Simulation summary

NbWS2Se2 (P-6m2) / GFN1-xTB (tight binding) / electronic density of states near the Fermi level (within about 0.4 eV): 0.584 states/eV per atom / c11: 68.85 GPa / c12: 69.64 GPa / c13: 21.68 GPa / c33: 87.87 GPa / c44: 7.78 GPa
Ti2NbTaAl8 (Cm) / PBEsol / electronic density of states near the Fermi level (within about 0.4 eV): 0.438 states/eV per atom / mixing enthalpy with respect to Cm Ti3TaAl8 and Cm Nb3TaAl8: -2.143 meV per atom
cubic ReO3 (Pm-3m), V substituting for Re, 1 in 8 / PBEsol (remark: doubtful: the k-mesh, or the interpolation on it, may be too coarse) / electronic density of states near the Fermi level (within about 0.4 eV): 0.206 states/eV per atom
TiMoSi4 (F222), W substituting for Mo, 1 in 6 / rev-vdW-DF2 / electronic density of states near the Fermi level (within about 0.4 eV): 0.361 states/eV per atom
Hf3Ge2 (P4/mbm) / r2SCAN+D3(BJ)-ATM / electronic density of states near the Fermi level (within about 0.4 eV): 0.573 states/eV per atom
ThPt2 (Fd-3m), neutral Th_{Pt} defect, simulation box of 24 atoms / PBEsol / electronic density of states near the Fermi level (within about 0.4 eV): 0.840 states/eV per atom
SrAg2Si2 (I4/mmm) / r2SCAN+SOC / electronic density of states near the Fermi level (within about 0.4 eV): 0.290 states/eV per atom
Ti3AlN4 (P-43m) / r2SCAN / electronic density of states near the Fermi level (within about 0.4 eV): 0.480 states/eV per atom
B27 titanium monosilicide, Sb_{Si} defect, dopant: Sb, 12.5% / AM05 / electronic density of states near the Fermi level (within about 0.4 eV): 0.457 states/eV per atom
Si2CGe (P3m1) / PBEsol / electronic density of states near the Fermi level (within about 0.4 eV): 0.216 states/eV per atom
TaMoS4 (P-3m1), neutral V_{S} defect (site 2 of 4), simulation box of 36 atoms / LDA (remark: doubtful) / electronic density of states near the Fermi level (within about 0.4 eV): 0.296 states/eV per atom
WGeSi (I4mm), Sn_{Ge} defect, sublattice concentration 1/9 / RPBE / electronic density of states near the Fermi level (within about 0.4 eV): 0.191 states/eV per atom
ordered Zr0.5Ti0.5Si (Pmn21), neutral V_{Ti} defect, simulation box of 32 atoms / PBE / electronic density of states near the Fermi level (within about 0.4 eV): 0.453 states/eV per atom
Pt3SiGe (Cmcm) / PBEsol / electronic density of states near the Fermi level (within about 0.4 eV): 0.388 states/eV per atom
TaMo3S6Se2 (Pm), As substituting for S (site 1 of 6), 8.33% As / PBE+D3(BJ) / electronic density of states near the Fermi level (within about 0.4 eV): 0.305 states/eV per atom
fluorite-type Al2Cu (Fm-3m), neutral V_{Al} defect, simulation box of 48 atoms / PW91 (remark: doubtful) / electronic density of states near the Fermi level (within about 0.4 eV): 0.335 states/eV per atom
AgAl (Pm) / PBEsol / electronic density of states near the Fermi level (within about 0.4 eV): 0.306 states/eV per atom
SrCaAl4Si4 (P2/m), In_{Al} defect (site 2 of 2), dopant: In, 12.5% / WC / electronic density of states near the Fermi level (within about 0.4 eV): 0.147 states/eV per atom
ordered PtS0.5Se1.5 (Pm), Cr_{Pt} defect (next to 2 S and 4 Se), sublattice concentration 1/8 / rev-vdW-DF2 / electronic density of states near the Fermi level (within about 0.4 eV): 0.217 states/eV per atom / spin polarization around the Fermi energy: 9.16 % / net magnetic moment of the simulation cell (spin only): 2.828 μ_B / highest spin moment of any atom: 2.729 μ_B
Be4PdZn (F-43m) / TPSS / electronic density of states near the Fermi level (within about 0.4 eV): 0.178 states/eV per atom
pyrite-type palladium diselenide, neutral V_{Pd} defect, simulation box of 24 atoms / PBEsol / electronic density of states near the Fermi level (within about 0.4 eV): 0.562 states/eV per atom
Mg6CuSb (Amm2), neutral V_{Cu} defect, simulation box of 32 atoms / LDA / electronic density of states near the Fermi level (within about 0.4 eV): 0.366 states/eV per atom
Si3C (P-4m2), biaxially strained by +1.2% in the (001) plane / LAK / electronic density of states near the Fermi level (within about 0.4 eV): 0.077 states/eV per atom
ZrTiGeSi3 (C2) / r2SCAN / electronic density of states near the Fermi level (within about 0.4 eV): 0.341 states/eV per atom